Zr6Bi2SbO6 (Fmmm) by r²SCAN → mean distance from Sb to its 22 nearest neighbours 3.442 Å